Computed values

According to CCSD(T)//ωB97X-D3(BJ), the TiF⁻ + OH channel of dissociative attachment to TiF(OH) in the gas phase (remark: not checked against measurements) has a thermochemical threshold energy at 0 K of 4.36 eV.
At the B2GP-PLYP-D3(BJ)//ωB97X-D3(BJ) level, the gas-phase dissociative ionization e⁻ + TiCp(NH2)2 → Ti(NH2)2 + Cp⁺ + 2 e⁻ (remark: not checked against measurements) shows a thermochemical threshold energy at 0 K of 12.53 eV.
At the r2SCAN-D4//ωB97X-D3(BJ) level, the gas-phase dissociative electron attachment e⁻ + AlH2(SiMe3) → AlH(SiMe3)⁻ + H (remark: not checked against measurements) shows a thermochemical threshold energy at 0 K of 2.22 eV.
According to r2SCAN-D4//ωB97X-D3(BJ), the gas-phase dissociative electron attachment e⁻ + TaEtCl4 → TaCl4⁻ + C2H5 (remark: not checked against measurements; a ground state's spin is unsure) has a thermochemical threshold energy at 0 K of 0.41 eV.
According to ωB97M-V//ωB97X-D3(BJ), the gas-phase electron–ScCl3(OH2) collision process yielding the ScCl2(OH2)⁺ fragment ion, a neutral Cl atom and 2 free electrons (remark: not checked against measurements) has a thermochemical threshold energy at 0 K of 11.48 eV.
According to ωB97M-V//ωB97X-D3(BJ), the gas-phase ion-pair formation e⁻ + SnCl3(NHMe) → SnCl2(NHMe)⁺ + Cl⁻ + e⁻ (remark: not checked against measurements) has a thermochemical threshold energy at 0 K of 7.83 eV.
At the r2SCAN-D4//ωB97X-D3(BJ) level, the gas-phase dissociative ionization e⁻ + CH2 → CH + H⁺ + 2 e⁻ (remark: not checked against measurements) shows a thermochemical threshold energy at 0 K of 18.30 eV.
According to B2GP-PLYP-D3(BJ)//ωB97X-D3(BJ), the gas-phase dissociative ionization e⁻ + GaMe2(O2CH) → GaMe2 + O2CH⁺ (rearranged) + 2 e⁻ (remark: not checked against measurements) has a thermochemical threshold energy at 0 K of 12.61 eV.
At the r2SCAN-D4//ωB97X-D3(BJ) level, the gas-phase dissociative electron attachment e⁻ + PH2Ph → PHPh + H⁻ (remark: not checked against measurements) shows a thermochemical threshold energy at 0 K of 2.39 eV.
At the ωB97M-V//ωB97X-D3(BJ) level, the gas-phase dissociative electron attachment e⁻ + TaCl3I → TaCl3⁻ + I (remark: not checked against measurements; a ground state's spin is unsure) shows a thermochemical threshold energy at 0 K of 1.47 eV.
At the CCSD(T)//ωB97X-D3(BJ) level, the gas-phase dissociative electron attachment e⁻ + styrene → Ph⁻ + C2H3 (remark: not checked against measurements) shows a thermochemical threshold energy at 0 K of 3.82 eV.
At the B2GP-PLYP-D3(BJ)//ωB97X-D3(BJ) level, the reaction SnH3(NiPr2)(g) + e⁻ → SnH2(NiPr2)⁻(g) + H(g) (remark: not checked against measurements) shows a thermochemical threshold energy at 0 K of 1.09 eV.
According to CCSD(T)//ωB97X-D3(BJ), dissociative electron attachment to gas-phase Y(NH2)3 forming NH2⁻ and Y(NH2)2 (remark: not checked against measurements) has a thermochemical threshold energy at 0 K of 3.46 eV.
According to r2SCAN-D4//ωB97X-D3(BJ), the gas-phase ion-pair formation e⁻ + AlCl2(NMe2) → AlCl(NMe2)⁺ + Cl⁻ + e⁻ (remark: not checked against measurements) has a thermochemical threshold energy at 0 K of 8.67 eV.
According to B2GP-PLYP-D3(BJ)//ωB97X-D3(BJ), the Ta(NH2)3⁻ + NH2 channel of dissociative attachment to Ta(NH2)4 in the gas phase (remark: not checked against measurements; spin-contaminated) has a thermochemical threshold energy at 0 K of 4.13 eV.
According to ωB97M-V//ωB97X-D3(BJ), the gas-phase dissociative electron attachment e⁻ + NbF4(NHMe) → NbF4⁻ + NHMe (remark: not checked against measurements) has a thermochemical threshold energy at 0 K of 1.58 eV.
At the PBE0-D3(BJ)//ωB97X-D3(BJ) level, the gas-phase dissociative ionization e⁻ + RhMeCl → RhMe + Cl⁺ + 2 e⁻ (remark: not checked against measurements; a ground state's spin is unsure) shows a thermochemical threshold energy at 0 K of 16.28 eV.
At the PBE0-D3(BJ)//ωB97X-D3(BJ) level, the gas-phase dissociative electron attachment e⁻ + Ta(NtBu)(OH) → Ta(OH) + NtBu⁻ (remark: not checked against measurements) shows a thermochemical threshold energy at 0 K of 5.88 eV.
According to B2GP-PLYP-D3(BJ)//ωB97X-D3(BJ), the gas-phase dissociative electron attachment e⁻ + GaPhCl2 → GaCl2⁻ + Ph (remark: not checked against measurements) has a thermochemical threshold energy at 0 K of 0.74 eV.
At the ωB97M-V//ωB97X-D3(BJ) level, the gas-phase dissociative electron attachment e⁻ + TiEtCl3 → TiEtCl2⁻ (rearranged) + Cl (remark: not checked against measurements; unsure, as CCSD(T) disagrees) shows a thermochemical threshold energy at 0 K of 2.55 eV.
At the B2GP-PLYP-D3(BJ)//ωB97X-D3(BJ) level, the gas-phase electron–CF3CHO collision process yielding the CF2CHO⁺ fragment ion, a neutral F atom and 2 free electrons (parent molecule: trifluoroacetaldehyde) (remark: this method's mean absolute error is over its lab check's limit) shows a thermochemical threshold energy at 0 K of 13.95 eV.
According to ωB97M-V//ωB97X-D3(BJ), dissociative electron attachment to gas-phase HfCl(OH)3 forming OH⁻ and HfCl(OH)2 (remark: not checked against measurements) has a thermochemical threshold energy at 0 K of 4.01 eV.
According to B2GP-PLYP-D3(BJ)//ωB97X-D3(BJ), the gas-phase ion-pair formation e⁻ + Mo(OH) → Mo⁺ + OH⁻ + e⁻ (remark: not checked against measurements) has a thermochemical threshold energy at 0 K of 8.88 eV.
According to r2SCAN-D4//ωB97X-D3(BJ), dissociative ionization of gaseous CF3CN by electron impact to give rearranged CF3C⁺, neutral N and 2 outgoing electrons (parent molecule: trifluoroacetonitrile) has a thermochemical threshold energy at 0 K of 17.35 eV.
According to B2GP-PLYP-D3(BJ)//ωB97X-D3(BJ), the reaction FeF(CO)(g) + e⁻ → Fe(CO)⁺(g) + F⁻(g) + e⁻ (remark: not checked against measurements; spin-contaminated) has a thermochemical threshold energy at 0 K of 9.00 eV.
At the ωB97M-V//ωB97X-D3(BJ) level, the gas-phase dissociative ionization e⁻ + PdCp(OH) → Pd(OH)⁺ + Cp + 2 e⁻ (remark: not checked against measurements; a ground state's spin is unsure) shows a thermochemical threshold energy at 0 K of 11.00 eV.
According to B2GP-PLYP-D3(BJ)//ωB97X-D3(BJ), the YBr + O⁻ channel of DEA to gaseous YOBr (remark: not checked against measurements) has a thermochemical threshold energy at 0 K of 5.31 eV.
According to CCSD(T)//ωB97X-D3(BJ), the gas-phase ion-pair formation e⁻ + ZrCl3(SMe) → ZrCl2(SMe)⁺ + Cl⁻ + e⁻ (remark: not checked against measurements) has a thermochemical threshold energy at 0 K of 8.71 eV.
According to PBE0-D3(BJ)//ωB97X-D3(BJ), the gas-phase dissociative ionization e⁻ + SeMe(SiH3) → Se(SiH3)⁺ + CH3 + 2 e⁻ (remark: not checked against measurements) has a thermochemical threshold energy at 0 K of 11.70 eV.
At the B2GP-PLYP-D3(BJ)//ωB97X-D3(BJ) level, the gas-phase dissociative ionization e⁻ + CH2=C=O → CO + CH2⁺ + 2 e⁻ (parent molecule: ketene) (remark: this method's mean absolute error is over its lab check's limit) shows a thermochemical threshold energy at 0 K of 13.64 eV.
According to PBE0-D3(BJ)//ωB97X-D3(BJ), the gas-phase dissociative ionization e⁻ + MeCp → C6H6 (SMILES CC1=CC=C[C]1) + H⁺ + 2 e⁻ (parent molecule: methylcyclopentadienyl radical) (remark: not checked against measurements) has a thermochemical threshold energy at 0 K of 18.37 eV.
At the ωB97M-V//ωB97X-D3(BJ) level, the gas-phase dissociative electron attachment e⁻ + RuF → Ru + F⁻ (remark: not checked against measurements; includes a large, rough spin-orbit shift; an atom's spin-orbit lowering may be too small) shows a thermochemical threshold energy at 0 K of 1.22 eV.